## HfZrTa$_{2}$Se$_{8}$, nanosheet
HSE06 results
average DOS within approximately ±0.4 eV of the Fermi level: 0.325 states/eV per atom

## Sc$_{6}$Sb$_{2}$P (No. 189), In$_{Sb}$, 25% In doping
PBEsol results
average DOS within approximately ±0.4 eV of the Fermi level: 1.224 states/eV per atom

## A15 Nb$_{3}$Ir, Bi$_{Nb}$, on 1 of 24 sublattice sites
r2SCAN results
average DOS within approximately ±0.4 eV of the Fermi level: 0.684 states/eV per atom

## TaTi3C4 (Pm-3m), neutral C interstitial, 32-atom cell
PBEsol results
average DOS within approximately ±0.4 eV of the Fermi level: 0.256 states/eV per atom

## SnGe$_{4}$C (No. 8)
PBEsol results
average DOS within approximately ±0.4 eV of the Fermi level: 0.138 states/eV per atom

## Nb$_{3}$ZnMgIn (No. 139)
LDA results
average DOS within approximately ±0.4 eV of the Fermi level: 0.529 states/eV per atom

## Au$_{5}$InGe (No. 123), neutral B$_{i}$, cell size N$_{atoms}$ = 28
LDA results
average DOS within approximately ±0.4 eV of the Fermi level: 0.319 states/eV per atom

## Pd$_{5}$InGe (No. 123), Ag$_{Pd}$ (12-fold site), on 1 of 20 sublattice sites
r2SCAN results
average DOS within approximately ±0.4 eV of the Fermi level: 0.272 states/eV per atom

## Sr$_{2}$Cu$_{4}$AlGe$_{3}$ (No. 115), neutral Va$_{Ge}$ (4-fold site), cell size N$_{atoms}$ = 30
optPBE-vdW results
average DOS within approximately ±0.4 eV of the Fermi level: 0.470 states/eV per atom

## TaMo7 (R-3m), V substituting for Mo (site 2 of 4), 1 in 28
HSE06 results
average DOS within approximately ±0.4 eV of the Fermi level: 0.386 states/eV per atom

## TaTi2SiC4 (P3m1)
HSE12s results
average DOS within approximately ±0.4 eV of the Fermi level: 0.184 states/eV per atom

## NbCo$_{2}$ (No. 227), Cr$_{Nb}$, on 1 of 8 sublattice sites
PBEsol results
average DOS within approximately ±0.4 eV of the Fermi level: 1.468 states/eV per atom
spin polarization near the Fermi level: -5.36 %
largest atomic spin magnetic moment: 2.277 μ_B